Simulation summary

r²SCAN+rVV10 on rev-vdW-DF2 geometries run on clean Au(111), ordered monolayer of the phosphonic acid C6H2F5O3P (R-PO(OH)2 → RPO3H* + ½ H2, R = pentafluorophenyl), 3.43 × 10¹⁴ molecules/cm², 2 per cell (remark: this kind of calculation missed its lab check; such changes were mostly too negative; without the herringbone reconstruction) finished: change in work function on coating = 0.76 eV
rev-vdW-DF2 run on rutile GeO2, clean (110) surface, ordered monolayer of the thiol C4H10S (R-SH → RS* + H*, R = butyl, H* on a surface anion), 2.8 × 10¹⁴ molecules/cm², 1 per cell (remark: this kind of calculation missed its lab check; sensitive to the slab's thickness; such changes were mostly too negative) finished: change in work function on coating (the step in the vacuum level, with no band bending) = -1.75 eV